DFT results

At the PBEsol level, Sc2AlN3 [P-3m1] (-1.2% uniaxial strain along [0001]) shows a computed lowest direct band-gap energy E$_{dir}$ of 1.761 eV. According to PBEsol, CdS$_3$Zn$_2$ [#156] (at the lattice parameters of MgZn$_2$S$_3$) has a computed lowest direct band-gap energy E$_{dir}$ of 1.522 eV. According to PBE, GaO$_3$Sc [#12] (at the lattice parameters of LuGaO$_3$) has a computed lowest direct band-gap energy E$_{dir}$ of 3.011 eV. At the PBE0@PBE level, HfLi$_2$MoO$_6$ [#5] (-1.6% biaxial strain parallel to (010)) shows a computed lowest direct band-gap energy E$_{dir}$ of 5.204 eV. According to revPBE+D3(BJ), α-HNaO (uniaxially strained by -1.5% along [100], zero transverse strain) has a computed lowest direct band-gap energy E$_{dir}$ of 3.088 eV. At the HSE06@PBE level, smithsonite (CO$_3$Zn) [#167] shows a computed lowest direct band-gap energy E$_{dir}$ of 6.856 eV. According to r2SCAN, InAlO3 [R3m] has a computed lowest direct band-gap energy E$_{dir}$ of 2.872 eV. At the HSE03 level, cubic BaO$_3$Ti [#221] shows a computed lowest direct band-gap energy E$_{dir}$ of 3.060 eV. Measurements on it find a band gap of 3.41 eV (thermal gap from high-temperature equilibrium conductivity (above 600 C), conductivity minimum vs PO2). According to SCAN, an atomically thin sheet of Ba$_3$O$_4$Sn has a computed lowest direct band-gap energy E$_{dir}$ of 1.877 eV. At the HSE06@PBE level, an atomically thin sheet of Bi$_2$Te$_3$ shows a computed lowest direct band-gap energy E$_{dir}$ of 1.671 eV. According to GW (G0W0 from PBEsol), ClF$_3$Pb$_2$ [#160] has a computed lowest direct band-gap energy E$_{dir}$ of 5.756 eV. At the LDA level, CdMg$_2$O$_5$Zn$_2$ [#160] ([11$\bar{2}$0] axis strained uniaxially by +2%) shows a computed lowest direct band-gap energy E$_{dir}$ of 0.627 eV. At the PBE0 level, Al2AsSb [R3m] (+2% biaxial strain in the (11-20) plane, other dimensions held) shows a computed lowest direct band-gap energy E$_{dir}$ of 1.456 eV. According to revPBE, CdCu$_2$O$_4$Sn [#12] (-2.4% biaxial strain parallel to (100)) has a computed lowest direct band-gap energy E$_{dir}$ of 0.483 eV. At the HSE06@PBE level, CdO$_2$Sn [#99] (at the lattice parameters of SnZnO$_2$) shows a computed lowest direct band-gap energy E$_{dir}$ of 1.519 eV. According to HSE06@PBE, orthorhombic N$_2$SiZn ([100] axis strained uniaxially by +0.5%) has a computed lowest direct band-gap energy E$_{dir}$ of 5.208 eV. At the GW (G0W0 from PBE) level, hexagonal AlGaIn2O6 [No. 187] (-4.5% (0001) biaxial strain, out-of-plane dimension fixed) shows a computed lowest direct band-gap energy E$_{dir}$ of 4.369 eV. According to PBE, an atomically thin sheet of InS (uniaxial strain of -1.5% in the sheet plane, transverse to the shortest primitive vector) has a computed lowest direct band-gap energy E$_{dir}$ of 2.194 eV. According to PBEsol, Na$_2$O [#224] has a computed lowest direct band-gap energy E$_{dir}$ of 0.637 eV. According to LDA, GeHf$_5$N$_8$ [#166] has a computed lowest direct band-gap energy E$_{dir}$ of 0.767 eV. According to HSE06, Al4PSbAs2 [I-4] (+2.4% biaxial strain in the (110) plane) has a computed lowest direct band-gap energy E$_{dir}$ of 1.575 eV. At the PBE+D3 level, MgO$_6$Sn$_5$ [#6] (at 2.5 GPa) shows a computed lowest direct band-gap energy E$_{dir}$ of 0.993 eV. At the HSE06 level, Br$_6$TiZn [#148] shows a computed lowest direct band-gap energy E$_{dir}$ of 2.207 eV. According to GW (G0W0 from PBE), t-O$_2$Zr (under biaxial strain of -4.5% in the (100) plane, other dimensions fixed) has a computed lowest direct band-gap energy E$_{dir}$ of 5.638 eV. Measurements on O2Zr (tetragonal, P42/nmc) find a smallest direct gap of 5.87 eV (film, nanostructure, 5 nm layers in Al2O3 nanolaminate, Al2O3 absorption subtracted, optical transmission and reflection).